| compound | case | theory | remark | result |
|---|---|---|---|---|
| P-for-Al substitution at the coincidence-type interphase boundary between (111)-oriented Al3Sc and (0001)-oriented Ti | most stable site, one solute atom per 0.87 nm², matched at 1:4 surface cells, rotated by 0°, Ti strained by -1.6% and -1.6% | r²SCAN | an idealized interface, with no sites tried inside the Ti; a lower structure may exist; a lower, rearranged form isn't counted | shortest P-Ti distance from the solute 2.57 Å; shortest P-Al distance from the solute 2.60 Å; shortest P-Sc distance from the solute 2.78 Å; Voronoi volume of the P solute 16.3 Å³ |
| phosphorus substituted for silicon at the coherent interface between C54-phase TiSi2(001) and oxygen-terminated alpha-quartz SiO2(0001) | most stable site, one solute atom per 0.59 nm², matched at 1:1 surface cells, rotated by 0.1°, SiO2 strained by -2.9% and -3.4%, with a the shortest axis and c the longest | r²SCAN | an idealized interface, with no sites tried inside the SiO2 | shortest P-Ti distance from the solute 2.33 Å; shortest P-Si distance from the solute 2.48 Å; shortest P-O distance from the solute 3.14 Å; Bader charge of the P solute -1.24 e; Voronoi volume of the P solute 14.3 Å³ |